Calculated properties

Within PBEsol, a V<sub>Li</sub><sup>0</sup> center in Li<sub>2</sub>SrSiO<sub>4</sub> (space group I-42m, No. 121) (calculated in a cell of 32 atoms) is found to have a net spin moment of the cell of 0.987 μB and a largest spin moment on one atom of 0.090 μB.

Within PBEsol, RbIrTe2 (space group R-3m) is found to have a shear modulus (Hill average) of 26.82 GPa, a Young's modulus (Hill average) of 68.05 GPa, an elastic constant C11 of 119.7 GPa, an elastic constant C12 of 36.52 GPa and an elastic constant C13 of 28.45 GPa.

Within r2SCAN, Y<sub>3</sub>CuAl<sub>3</sub>Si<sub>2</sub> (space group P-62m, No. 189) is found to have a density of states within about 0.2 eV of the Fermi level of 0.413 states/eV per atom.

The (010) surface of WMo<sub>4</sub>Ge<sub>10</sub> (space group Fmmm, No. 69) (d<sub>slab</sub> = 8.2 Å) was studied in HSE06, where its work function equals 4.5 eV.